DFT results

the gas-phase reaction Pt(EtCp)2 → Pt(EtCp) + EtCp was studied in PBE0-D3(BJ), where its shortest Pt–C bond distance to the departing ligand in the reactant equals 2.100 Å, its upper end of the range of Pt–C distances to the leaving ligand in the optimized reactant structure equals 2.785 Å, its overall Wiberg-Mayer bond order between the leaving ligand and the rest of the complex equals 1.18, its Q_Bader(L), L = leaving ligand, reactant geometry equals -0.14 e and its De (frozen fragment geometries) equals 407 kJ mol⁻¹.